{"formula": "Al3Co5FeSi3", "sg": "Imm2, no. 44", "xc": "GGA-PBEsol", "bulk elastic modulus [GPa]": 224}
{"formula": "Hg3Mg3S4Se2", "sg": "P4mm, no. 99", "xc": "GGA-PBEsol", "bulk elastic modulus [GPa]": 74}
{"formula": "K2O2Pd", "sg": "Cmc2_1, no. 36", "xc": "GGA-PBEsol", "bulk elastic modulus [GPa]": 59}
{"formula": "CGe4Si", "sg": "P3m1, no. 156", "xc": "GGA-PBEsol", "bulk elastic modulus [GPa]": 88}
{"formula": "Nb3AsP2", "sg": "Fdd2", "xc": "PET-MAD-S 1.6 (machine-learned potential)", "bulk elastic modulus [GPa]": 166}
{"formula": "HfZr3P4", "sg": "Pm-3m", "xc": "PET-OMAD-S (machine-learned potential)", "bulk elastic modulus [GPa]": 143}
{"formula": "As5Nb2P3Ta2", "sg": "P1, no. 1", "xc": "GGA-PBEsol", "bulk elastic modulus [GPa]": 152}
{"formula": "LiRuSnTa", "sg": "F-43m, no. 216", "xc": "PET-MAD-S 1.6+D3(BJ) (machine-learned potential)", "bulk elastic modulus [GPa]": 184}
{"formula": "CsBeAs", "sg": "P63/mmc", "xc": "GGA-PBEsol", "bulk elastic modulus [GPa]": 39}
{"formula": "Mg4SSeTe2", "sg": "R3m, no. 160", "xc": "MACE-MPA-0 (machine-learned potential)", "bulk elastic modulus [GPa]": 46}
{"formula": "BeHg2Te3", "sg": "Cmc2_1, no. 36", "xc": "GGA-PBEsol", "bulk elastic modulus [GPa]": 47}
{"formula": "HfAuAl", "sg": "P-6m2", "xc": "GGA-PBEsol", "bulk elastic modulus [GPa]": 146}